DFT results

When BeH₄KLi (#11) is calculated with r2SCAN+SOC, the band gap Eg including spin-orbit coupling (r2SCAN) is 5.58 eV.
We ran r²SCAN on BaAg2Ga2 (I4/mmm) and found that its C11 is 103 GPa, its C12 is 18.9 GPa, its C13 is 44.3 GPa, its C33 is 83.7 GPa, its C44 is 21.4 GPa and its C66 is 11.2 GPa.
When Fr3OsO4 (I4/mmm) is calculated with r²SCAN, the absolute local spin moment on Os including SOC is 0.33 μB and the net spin magnetisation including spin-orbit coupling is 0.97 μB per formula unit.
We ran r2SCAN+U shifted to the HSE06 gap on delafossite CrCuO₂ and found that its ordinary refractive index at 589 nm is 2.61 and its n (E ∥ c, λ = 589 nm) is 2.36.